DFT results

## Hf1 O8 Ti1 Zr2 in Pm, no. 6, P = 1.5 GPa
HISS results
computed direct band gap: 6.195 eV